Calculated properties

r2SCAN+rVV10 run on wurtzite GaN with Zn on 16.7% of the cation sites and Ti on 16.7% of the cation sites, (0001) film at +2% biaxial strain, one quasi-random Ga32Zn8Ti8N48 cell finished: effective coordination number of nitrogen = 3.9, mean bond length at N sites = 1.969 Å
r2SCAN+rVV10 run on sphalerite-type GaN with Li and Zr occupying 4.17% and 8.33% of the cation sublattice, respectively, fully relaxed, single Ga42Zr4Li2N48 SQS finished: effective coordination number of nitrogen = 3.9, mean bond length at N sites = 1.960 Å
r2SCAN+rVV10 run on (Zn, Hf)-codoped w-AlN with Zn on 8.33% and Hf on 8.33% of cation sites, (0001) film, in-plane biaxial strain +3%, a single quasi-random Al40Zn4Hf4N48 configuration finished: effective coordination number of nitrogen = 3.9, mean bond length at N sites = 1.938 Å
r2SCAN+rVV10 run on (Mg, Zr)-codoped w-AlN with Mg on 8.33% and Zr on 8.33% of cation sites, (0001) film, in-plane biaxial strain +3%, a single quasi-random Al40Mg4Zr4N48 configuration finished: effective coordination number of nitrogen = 3.9, mean bond length at N sites = 1.941 Å
r2SCAN+rVV10 run on wurtzite Al0.75Sc0.25N with B on 12.5% of the cation sites, stress-free, one quasi-random Al30Sc12B6N48 cell finished: effective coordination number of nitrogen = 3.0, mean bond length at N sites = 1.804 Å
r2SCAN+rVV10 run on wurtzite Al0.83Sc0.17N alloyed with Ga at 50% of the cation sites, fully relaxed, single Ga24Al16Sc8N48 SQS finished: effective coordination number of nitrogen = 3.9, mean bond length at N sites = 1.944 Å
r2SCAN+rVV10 run on (Mg, Ti)-codoped w-AlN with Mg on 16.7% and Ti on 16.7% of cation sites, (0001) film, in-plane biaxial strain -2%, a single quasi-random Al32Mg8Ti8N48 configuration finished: effective coordination number of nitrogen = 3.8, mean bond length at N sites = 1.900 Å
r2SCAN+rVV10 run on sphalerite-type AlN with Zn and Ti occupying 8.33% and 8.33% of the cation sublattice, respectively, fully relaxed, single Al40Zn4Ti4N48 SQS finished: effective coordination number of nitrogen = 3.9, mean bond length at N sites = 1.901 Å
r2SCAN+rVV10 run on (Mg, Si)-codoped w-AlN with Mg on 8.33% and Si on 8.33% of cation sites, (0001) film, in-plane biaxial strain -2%, a single quasi-random Al40Mg4Si4N48 configuration finished: effective coordination number of nitrogen = 3.8, mean bond length at N sites = 1.862 Å
r2SCAN+rVV10 run on rock-salt Al0.67Sc0.33N with 6.25% of the cations replaced by Mg and 2.08% of the N atoms removed for charge neutrality, fully relaxed, single Al29Sc16Mg3N47 SQS finished: effective coordination number of nitrogen = 5.7, mean bond length at N sites = 2.097 Å
r2SCAN+rVV10 run on wurtzite Al0.67Sc0.33N alloyed with La at 8.33% of the cation sites, (0001) film, in-plane biaxial strain +2%, a single quasi-random Al28Sc16La4N48 configuration finished: effective coordination number of nitrogen = 3.6, mean bond length at N sites = 1.988 Å
r2SCAN+rVV10 run on zinc blende AlN with Mg on 33.3% of the cation sites and V on 16.7% of the cation sites, stress-free, one quasi-random Al24Mg16V8N48 cell finished: effective coordination number of nitrogen = 3.5, mean bond length at N sites = 1.902 Å
r2SCAN+rVV10 run on wurtzite Al0.67Sc0.33N alloyed with La at 12.5% of the cation sites, fully relaxed, single Al26Sc16La6N48 SQS finished: effective coordination number of nitrogen = 3.5, mean bond length at N sites = 1.983 Å
r2SCAN+rVV10 run on (Ca, Zr)-codoped w-AlN with Ca on 8.33% and Zr on 8.33% of cation sites, (0001) film, in-plane biaxial strain 0%, a single quasi-random Al40Ca4Zr4N48 configuration finished: effective coordination number of nitrogen = 3.7, mean bond length at N sites = 1.918 Å
r2SCAN+rVV10 run on Gd-doped layered hexagonal Al0.83Sc0.17N (16.7% of cation sites, layers held flat), fully relaxed, single Al32Sc8Gd8N48 SQS finished: effective coordination number of nitrogen = 4.0, mean bond length at N sites = 2.014 Å
r2SCAN+rVV10 run on zinc blende Al0.75Sc0.25N with Zn on 18.8% of the cation sites and compensating vacancies on 6.25% of the N sites, stress-free, one quasi-random Al27Sc12Zn9N45 cell finished: effective coordination number of nitrogen = 3.8, mean bond length at N sites = 1.939 Å
r2SCAN+rVV10 run on (Mg, Ta)-codoped w-AlN with Mg on 33.3% and Ta on 16.7% of cation sites, fully relaxed, single Al24Mg16Ta8N48 SQS finished: effective coordination number of nitrogen = 3.8, mean bond length at N sites = 1.949 Å
r2SCAN+rVV10 run on La-doped layered hexagonal Ga0.75Sc0.25N (12.5% of cation sites, layers held flat), fully relaxed, single Ga30Sc12La6N48 SQS finished: effective coordination number of nitrogen = 3.6, mean bond length at N sites = 2.036 Å
r2SCAN+rVV10 run on wurtzite Al0.75Sc0.25N with Si on 18.8% of the cation sites and compensating vacancies on 6.25% of the cation sites, stress-free, one quasi-random Al24Sc12Si9N48 cell finished: effective coordination number of nitrogen = 3.3, mean bond length at N sites = 1.878 Å
r2SCAN+rVV10 run on wurtzite Al0.67Sc0.33N alloyed with Y at 8.33% of the cation sites, (0001) film, in-plane biaxial strain +1%, a single quasi-random Al28Sc16Y4N48 configuration finished: effective coordination number of nitrogen = 3.7, mean bond length at N sites = 1.978 Å
r2SCAN+rVV10 run on (Sr, Ti)-codoped w-GaN with Sr on 12.5% and Ti on 12.5% of cation sites, fully relaxed, single Ga36Sr6Ti6N48 SQS finished: effective coordination number of nitrogen = 3.5, mean bond length at N sites = 1.957 Å
r2SCAN+rVV10 run on (Ca, Si)-codoped w-AlN with Ca on 16.7% and Si on 16.7% of cation sites, (0001) film, in-plane biaxial strain +1%, a single quasi-random Al32Ca8Si8N48 configuration finished: effective coordination number of nitrogen = 3.3, mean bond length at N sites = 1.877 Å
r2SCAN+rVV10 run on rock salt Al0.67Sc0.33N with Lu on 16.7% of the cation sites, stress-free, one quasi-random Al24Sc16Lu8N48 cell finished: effective coordination number of nitrogen = 5.6, mean bond length at N sites = 2.149 Å
r2SCAN+rVV10 run on (Zn, Ge)-codoped w-GaN with Zn on 8.33% and Ge on 8.33% of cation sites, fully relaxed, single Ga40Zn4Ge4N48 SQS finished: effective coordination number of nitrogen = 3.9, mean bond length at N sites = 1.940 Å